{"formula": "TlCs₄Br₅", "sg": "R3̄m, rhombohedral", "xc": "HSE06", "theoretical bandgap [eV]": 5.05}
{"formula": "lithium hexafluorohafnate", "sg": "P3̄1m, trigonal", "xc": "r²SCAN", "theoretical bandgap [eV]": 8.30}